{"compound": "Cl at the Σ7 (111) twist grain boundary in fcc Cu", "system": "Cu-site substitution, solute areal density 2.58 nm⁻²", "method": "PBEsol + Landauer transport", "remark": "the same calculation in r2SCAN missed its lab check on pure metals' clean boundaries; the solute changed the boundary's structure; may not be converged", "excess specific resistance relative to the clean boundary [fΩ m²]": 0.312, "ASR (area-specific resistance) [fΩ m²]": 0.417, "mean electron reflectance [%]": 31.7, "ballistic Landauer conductance per unit area [×10¹⁵ S/m²]": 0.7596}
{"compound": "interstitial B at the (112)[1-10] symmetric tilt grain boundary in C11b MoSi2", "system": "4.89 solute atoms per nm²", "method": "LAK + Landauer transport", "remark": "the same calculation in r2SCAN missed its lab check on pure metals' clean boundaries; the functionals differ widely on the added resistance; may not be converged; sensitive to the cell, as the crystal has few channels", "excess specific resistance relative to the clean boundary [fΩ m²]": -1.5, "ASR (area-specific resistance) [fΩ m²]": 14.9, "mean electron reflectance [%]": 63.4, "ballistic Landauer conductance per unit area [×10¹⁵ S/m²]": 0.04264}
{"compound": "Sc at the [1-10]-tilt Σ11 (113) symmetric grain boundary in fcc Rh", "system": "Rh-site substitution, solute areal density 2.78 nm⁻²", "method": "r2SCAN + Landauer transport", "remark": "this method missed its lab check on pure metals' clean boundaries; may not be converged", "excess specific resistance relative to the clean boundary [fΩ m²]": 0.172, "ASR (area-specific resistance) [fΩ m²]": 0.366, "mean electron reflectance [%]": 46.4, "ballistic Landauer conductance per unit area [×10¹⁵ S/m²]": 1.267}
{"compound": "chlorine at the symmetric [-111] tilt boundary Σ7 (321) of fcc iridium", "system": "Ir-site substitution, solute areal density 1.21 nm⁻²", "method": "r2SCAN + Landauer transport", "remark": "this method missed its lab check on pure metals' clean boundaries; may not be converged", "excess specific resistance relative to the clean boundary [fΩ m²]": 0.003, "ASR (area-specific resistance) [fΩ m²]": 0.758, "mean electron reflectance [%]": 60.3, "ballistic Landauer conductance per unit area [×10¹⁵ S/m²]": 0.7952}
{"compound": "Al substituting for Sc at the Σ11 (113)[1-10] symmetric tilt grain boundary in L12 Al3Sc", "system": "solute coverage 1.81 atoms/nm²", "method": "LAK + Landauer transport", "remark": "the same calculation in r2SCAN missed its lab check on pure metals' clean boundaries; may not be converged", "excess specific resistance relative to the clean boundary [fΩ m²]": -0.29, "ASR (area-specific resistance) [fΩ m²]": 1.49, "mean electron reflectance [%]": 46.0, "ballistic Landauer conductance per unit area [×10¹⁵ S/m²]": 0.3088}
{"compound": "CsCl-type NiAl Σ3 (112)[1-10] symmetric tilt boundary with Zn replacing Al", "system": "solute coverage 1.24 atoms/nm²", "method": "r2SCAN + Landauer transport", "remark": "this method missed its lab check on pure metals' clean boundaries; may not be converged", "excess specific resistance relative to the clean boundary [fΩ m²]": 0.003, "ASR (area-specific resistance) [fΩ m²]": 0.294, "mean electron reflectance [%]": 23.5, "ballistic Landauer conductance per unit area [×10¹⁵ S/m²]": 0.8007}
{"compound": "Σ19 (116)[1-10] symmetric tilt bicrystal of bcc Mo with Al at the grain boundary", "system": "Mo-site substitution, solute areal density 3.27 nm⁻²", "method": "LAK + Landauer transport", "remark": "the same calculation in r2SCAN missed its lab check on pure metals' clean boundaries; may not be converged", "excess specific resistance relative to the clean boundary [fΩ m²]": 0.047, "ASR (area-specific resistance) [fΩ m²]": 0.944, "mean electron reflectance [%]": 53.0, "ballistic Landauer conductance per unit area [×10¹⁵ S/m²]": 0.5618}
{"compound": "CsCl-type RuAl Σ3 (112)[1-10] symmetric tilt boundary with Ta replacing Ru", "system": "solute coverage 2.29 atoms/nm²", "method": "LAK + Landauer transport", "remark": "the same calculation in r2SCAN missed its lab check on pure metals' clean boundaries; the solute changed the boundary's structure; may not be converged", "excess specific resistance relative to the clean boundary [fΩ m²]": 0.414, "ASR (area-specific resistance) [fΩ m²]": 1.11, "mean electron reflectance [%]": 60.3, "ballistic Landauer conductance per unit area [×10¹⁵ S/m²]": 0.5427}
{"compound": "O at the (11-22)[1-100] symmetric tilt boundary in hexagonal close-packed Ru", "system": "interstitial, 1.06 solute atoms/nm²", "method": "r2SCAN + Landauer transport", "remark": "this method missed its lab check on pure metals' clean boundaries; may not be converged", "excess specific resistance relative to the clean boundary [fΩ m²]": 0.075, "ASR (area-specific resistance) [fΩ m²]": 0.467, "mean electron reflectance [%]": 44.0, "ballistic Landauer conductance per unit area [×10¹⁵ S/m²]": 0.9418}
{"compound": "interstitial carbon impurity at the 31° asymmetrical (-5 -3 4)/(-3 2 1) boundary in CuAl2 (θ phase)", "system": "ML-potential energy ranking 31 of 95 (1 = lowest energy), solute loading 0.91 atoms per nm²", "method": "PBEsol + Landauer transport", "remark": "the same calculation in r2SCAN missed its lab check on pure metals' clean boundaries", "excess specific resistance relative to the clean boundary [fΩ m²]": 0.124, "ASR (area-specific resistance) [fΩ m²]": 1.06, "average electron reflection coefficient, incident from the (-5 -3 4) grain [%]": 51.6, "average electron reflection coefficient, incident from the (-3 2 1) grain [%]": 50.1, "ballistic Landauer conductance per unit area [×10¹⁵ S/m²]": 0.4814}
{"compound": "interstitial O at the Σ3 (112)[1-10] symmetric tilt grain boundary in fluorite CoSi2", "system": "solute coverage 0.96 atoms/nm²", "method": "LAK + Landauer transport", "remark": "the same calculation in r2SCAN missed its lab check on pure metals' clean boundaries; may not be converged", "excess specific resistance relative to the clean boundary [fΩ m²]": 0.21, "ASR (area-specific resistance) [fΩ m²]": 2.02, "mean electron reflectance [%]": 61.9, "ballistic Landauer conductance per unit area [×10¹⁵ S/m²]": 0.3069}
{"compound": "B substituting for Si at the (131) twin boundary in C54 TiSi2", "system": "solute density 1.37 per nm², axis labels chosen so that a < b < c", "method": "r2SCAN + Landauer transport", "remark": "this method missed its lab check on pure metals' clean boundaries; may not be converged", "excess specific resistance relative to the clean boundary [fΩ m²]": -0.070, "ASR (area-specific resistance) [fΩ m²]": 1.87, "mean electron reflectance [%]": 53.9, "ballistic Landauer conductance per unit area [×10¹⁵ S/m²]": 0.2877}